Br8Co2CsPd (R-3)
functional: r²SCAN+U+rVV10
electron occupation of the 4p subshell per bromine atom: 5.4
band center ε_4p − E_VBM of occupied Br states: -2.29 eV

HfInIrNi (F-43m)
functional: r2SCAN
real dielectric function ε1(633 nm): 3.8
imaginary part of the dielectric constant at a wavelength of 633 nm: 13